Computed values

With DFT-r2SCAN, we obtain for hexagonal Sc₃O [P6₃22] a lattice parameter a of 5.638 Å, a cell parameter along the c axis of 5.200 Å, a D_calc of 3.500 g cm⁻³, a ⟨dNN⟩ of 2.245 Å and a closest atom–atom distance of 2.245 Å. With DFT-r2SCAN, we obtain for F substituting for O in LaCuO3 [R-3c] (1 in 24) a lattice parameter a of 5.499 Å, a cell parameter along the c axis of 13.25 Å, a mean dopant–neighbour distance over the 2 closest atoms of 2.052 Å and a change in average atomic volume of 0.954 %. With DFT-PBEsol, we obtain for a Mn_Ag center (site 1 of 3) in orthorhombic Ag₂SnSe₃ [Fdd2] (1 in 8) a lattice parameter a of 8.471 Å, a unit-cell edge length b of 25.53 Å, a cell parameter along the c axis of 11.89 Å, a mean dopant–neighbour distance over the 4 closest atoms of 2.481 Å and a change in average atomic volume of -0.035 %. Calculations on monoclinic Zr₃Se₄Te₂ [C2/m] with r2SCAN+D3(BJ) yield a lattice parameter a of 19.99 Å, a unit-cell edge length b of 3.857 Å, a cell parameter along the c axis of 6.453 Å, a D_calc of 5.639 g cm⁻³, a ⟨dNN⟩ of 2.725 Å and a β angle of the conventional unit cell of 90.44 deg. Calculations on trigonal Sc₃Ru₂Ir [P3̄m1] with DFT-r2SCAN yield a lattice parameter a of 4.523 Å, a cell parameter along the c axis of 11.06 Å, a D_calc of 8.968 g cm⁻³, a ⟨dNN⟩ of 2.753 Å and a closest atom–atom distance of 2.742 Å. With DFT-r2SCAN, we obtain for Ga substituting for Zn in NaZnP [P63/mmc] (1 in 8) a lattice parameter a of 4.005 Å, a cell parameter along the c axis of 8.721 Å, a mean dopant–neighbour distance over the 3 closest atoms of 2.340 Å and a change in average atomic volume of 1.532 %. Calculations on ScPt4In3 [C2/m] with DFT-r2SCAN (remark: doubtful: the cells may differ in a second way, such as a distortion that only some of them made, so their differences needn't come from the stated change) yield a lattice parameter a of 8.680 Å, a unit-cell edge length b of 4.303 Å and a cell parameter along the c axis of 8.413 Å. With DFT-PBEsol, we obtain for cubic HfFe₅ [F4̄3m] a lattice parameter a of 6.695 Å. With DFT-r2SCAN, we obtain for an As_Hg center in tetragonal Cu₂HgSnTe₄ [I4̄2m] (1 in 4) a lattice parameter a of 6.281 Å, a cell parameter along the c axis of 12.34 Å, a mean dopant–neighbour distance over the 4 closest atoms of 2.836 Å and a change in average atomic volume of 0.498 %. Calculations on monoclinic CsTlTeSe₂ [C2/m] with DFT-r2SCAN yield a lattice parameter a of 14.87 Å, a unit-cell edge length b of 5.424 Å, a cell parameter along the c axis of 11.81 Å, a D_calc of 5.565 g cm⁻³, a ⟨dNN⟩ of 2.959 Å and a β angle of the conventional unit cell of 128.7 deg. With DFT-r2SCAN, we obtain for monoclinic Ca₂AlF₈ [C2/m] a lattice parameter a of 9.398 Å, a unit-cell edge length b of 7.030 Å, a cell parameter along the c axis of 4.513 Å, a D_calc of 3.100 g cm⁻³, a ⟨dNN⟩ of 1.978 Å and a β angle of the conventional unit cell of 111.4 deg. Calculations on tetragonal Al₂PBi [I4̄2d] with DFT-HSE06 yield a lattice parameter a of 5.906 Å, a cell parameter along the c axis of 11.66 Å, a D_calc of 4.801 g cm⁻³, a ⟨dNN⟩ of 2.477 Å and a mean separation ⟨d⟩ between bismuth and its 4 closest neighbors of 2.716 Å. Calculations on tetragonal IrIn₂ [I4/mcm] with DFT-r2SCAN yield a lattice parameter a of 6.441 Å, a cell parameter along the c axis of 5.806 Å, a D_calc of 11.63 g cm⁻³, a ⟨dNN⟩ of 2.782 Å and a closest atom–atom distance of 2.782 Å. Calculations on Ta2NbGe2 [P4/mbm] with DFT-r2SCAN yield a lattice parameter a of 6.836 Å, a cell parameter along the c axis of 3.550 Å, a D_calc of 12.01 g cm⁻³, a ⟨dNN⟩ of 2.622 Å and a closest atom–atom distance of 2.596 Å. With DFT-r2SCAN, we obtain for a 2D sheet of In₂Ga₂S₃Te₃ a lattice parameter a of 3.941 Å, a unit-cell edge length b of 6.663 Å and a separation of the outermost nuclei along the surface normal of 8.011 Å. Calculations on rhombohedral In₄P₃Sb [R3m] with DFT-r2SCAN yield a lattice parameter a of 4.286 Å, a cell parameter along the c axis of 42.19 Å, a D_calc of 5.002 g cm⁻³, a ⟨dNN⟩ of 2.587 Å and a closest atom–atom distance of 2.547 Å.